Simulation summary

TiS2 in R-3m, rhombohedral by r2SCAN with spin–orbit coupling -> valence-band spin-splitting energy 0.00 meV, spin-splitting parameter α of the valence band 0.00 eV Å, magnitude of the conduction-band spin splitting 0.00 meV, coefficient α of the linear-in-k spin splitting in the conduction band 0.00 eV Å
C19H9F6O3P in R-3c by r2SCAN with spin–orbit coupling -> valence-band spin-splitting energy 0.00 meV, spin-splitting parameter α of the valence band 0.00 eV Å, magnitude of the conduction-band spin splitting 0.00 meV, coefficient α of the linear-in-k spin splitting in the conduction band 0.00 eV Å
CaTi4O9 in P4/n by r2SCAN with spin–orbit coupling -> valence-band spin-splitting energy 0.00 meV, spin-splitting parameter α of the valence band 0.00 eV Å, magnitude of the conduction-band spin splitting 0.00 meV, coefficient α of the linear-in-k spin splitting in the conduction band 0.00 eV Å
In2Ga3P3S3 in Pmm2 by r2SCAN with spin–orbit coupling -> valence-band spin-splitting energy 0.00 meV, magnitude of the conduction-band spin splitting 0.00 meV
CsRb2PdCl5 in P4/mbm, tetragonal by r2SCAN with spin–orbit coupling -> valence-band spin-splitting energy 0.00 meV, spin-splitting parameter α of the valence band 0.00 eV Å, magnitude of the conduction-band spin splitting 0.00 meV, coefficient α of the linear-in-k spin splitting in the conduction band 0.00 eV Å
Cs2BaPuO6 in Fm-3m, cubic by r2SCAN with spin–orbit coupling -> valence-band spin-splitting energy 0.00 meV, spin-splitting parameter α of the valence band 0.00 eV Å, magnitude of the conduction-band spin splitting 0.00 meV, coefficient α of the linear-in-k spin splitting in the conduction band 0.00 eV Å
Sr2P7Cl in C2/c, monoclinic by r2SCAN with spin–orbit coupling -> valence-band spin-splitting energy 0.00 meV, spin-splitting parameter α of the valence band 0.00 eV Å, magnitude of the conduction-band spin splitting 0.00 meV, coefficient α of the linear-in-k spin splitting in the conduction band 0.00 eV Å
Tl2SbBr5 in C2, monoclinic by r2SCAN with spin–orbit coupling -> valence-band spin-splitting energy 61 meV, magnitude of the conduction-band spin splitting 4 meV
ordered Sr0.5Ca0.5CO3 in Pmc21, orthorhombic by r2SCAN with spin–orbit coupling -> valence-band spin-splitting energy 4 meV, magnitude of the conduction-band spin splitting 0.00 meV
C4H4O2 in P-1 by r2SCAN with spin–orbit coupling -> valence-band spin-splitting energy 0.00 meV, spin-splitting parameter α of the valence band 0.00 eV Å, magnitude of the conduction-band spin splitting 0.00 meV, coefficient α of the linear-in-k spin splitting in the conduction band 0.00 eV Å
Cs2PtI2Br4 in I4/mmm, tetragonal by r2SCAN with spin–orbit coupling -> valence-band spin-splitting energy 0.00 meV, spin-splitting parameter α of the valence band 0.00 eV Å, magnitude of the conduction-band spin splitting 0.00 meV, coefficient α of the linear-in-k spin splitting in the conduction band 0.00 eV Å
La3SbO7 in Cmcm, orthorhombic by r2SCAN with spin–orbit coupling -> valence-band spin-splitting energy 0.00 meV, spin-splitting parameter α of the valence band 0.00 eV Å, magnitude of the conduction-band spin splitting 0.00 meV, coefficient α of the linear-in-k spin splitting in the conduction band 0.00 eV Å
Fr2KSbI6 in Fm-3m, cubic by r2SCAN with spin–orbit coupling -> valence-band spin-splitting energy 0.00 meV, spin-splitting parameter α of the valence band 0.00 eV Å, magnitude of the conduction-band spin splitting 0.00 meV, coefficient α of the linear-in-k spin splitting in the conduction band 0.00 eV Å
C4H5ClN2O4 in P21/c, monoclinic by r2SCAN with spin–orbit coupling -> valence-band spin-splitting energy 0.00 meV, spin-splitting parameter α of the valence band 0.00 eV Å, magnitude of the conduction-band spin splitting 0.00 meV, coefficient α of the linear-in-k spin splitting in the conduction band 0.00 eV Å
Cs2CuCl3 in C2/c, monoclinic by r2SCAN with spin–orbit coupling -> valence-band spin-splitting energy 0.00 meV, spin-splitting parameter α of the valence band 0.00 eV Å, magnitude of the conduction-band spin splitting 0.00 meV, coefficient α of the linear-in-k spin splitting in the conduction band 0.00 eV Å
CaTi4(AsO4)6 in R-3, rhombohedral by r2SCAN with spin–orbit coupling -> valence-band spin-splitting energy 0.00 meV, spin-splitting parameter α of the valence band 0.00 eV Å, magnitude of the conduction-band spin splitting 0.00 meV, coefficient α of the linear-in-k spin splitting in the conduction band 0.00 eV Å